Computed values

r²SCAN predicts that AgCu₂O₈PbPd₃ (space group C2/m) has a formation energy of -0.7 eV/atom.
r²SCAN predicts that BBrCSr (space group Cmce) has a formation energy of -1.1 eV/atom.
r²SCAN gives Fr₂GeH₆ (space group Fm3̄m) a formation energy of -0.1 eV/atom.
r²SCAN+rVV10 predicts that InPb₄Te₅ (space group I4/mmm) has a formation energy of -0.5 eV/atom.
HSEsol predicts that CaIn₄P₄Sr (space group P3̄m1) has a formation energy of -0.7 eV/atom.
r²SCAN gives InMn₄Y (space group F4̄3m) a formation energy of -0.1 eV/atom.
PBE predicts that monoclinic lithium metazirconate (space group C2/c) has a formation energy of -2.7 eV/atom. Measurements on Li2ZrO3 (C2/c) find a formation enthalpy of -1760.2 kJ/mol (298.15 K).
r²SCAN+rVV10 gives Cl₇Nb₃ (space group Cm) a formation energy of -1.5 eV/atom.
PBE gives Li5Y3Al2Si4 (space group Immm) a formation energy of -0.4 eV/atom.
HSEsol predicts that BeCl₄Li₂ (space group I4̄2m) has a formation energy of -1.8 eV/atom. In the lab, BeCl4Li2 (phase not stated) shows a formation enthalpy of -1320 kJ/mol (298 K).
r²SCAN gives CoGaNi₅ (space group Cm) a formation energy of -0.1 eV/atom.
PBE gives NaMnSe2 (space group I-42d) a formation energy of -0.6 eV/atom.
r²SCAN+D4 predicts that C₃H₇O₃Br (space group P1) has a formation energy of -0.4 eV/atom.
r²SCAN+rVV10 gives Ga₃PSe₃ (space group Pc) a formation energy of -0.6 eV/atom.
r²SCAN gives NbO₆Re (space group C2/m) (no spin) a formation energy of -2.2 eV/atom.
r²SCAN gives CaMg₂Pt (space group Pnma) a formation energy of -0.7 eV/atom.
r²SCAN predicts that CuLiS (space group Fddd) has a formation energy of -0.8 eV/atom.
r²SCAN+rVV10 predicts that AsCd (space group I4/mmm) has a formation energy of 0.0 eV/atom.
r²SCAN gives AlAsO4 (space group C2221) a formation energy of -2.2 eV/atom. As measured, AlAsO4 (P3121) has a formation enthalpy of -1431.1 kJ/mol (298.15 K).
r²SCAN predicts that Ba₂CuF₆Li (space group Fm3̄m) has a formation energy of -3.3 eV/atom.
r²SCAN+U gives Cr3BO6 (space group Pnma) a formation energy of -2.4 eV/atom.
r²SCAN+rVV10 gives BrCs₂H (space group Pmma) a formation energy of -1.1 eV/atom.
LAK gives Li4BeP2 (space group Pmm2) a formation energy of -0.6 eV/atom.
r²SCAN predicts that CsSn₂ (space group P6₃/mmc) has a formation energy of -0.3 eV/atom.